Computed values

Crystal, Symmetry, System, Method, Unit-cell parameter a [Å], Unit-cell parameter c [Å], Density [g/cc], Average nearest-neighbor distance [Å], Shortest In–neighbor distance in the first coordination shell [Å], Maximum distance from In to its first-shell neighbors [Å]
Ag1 In3 La2, No. 156, at a pressure of 6 GPa, r2SCAN, 4.819, 7.610, 7.923, 2.966, 2.820, 3.673